When ordered Ga0.5Al0.5N(010) surface (Cm, monoclinic) (7.9 Å thick film) is calculated with HSE06@PBE, the conduction band minimum below the vacuum level is 3.27 eV.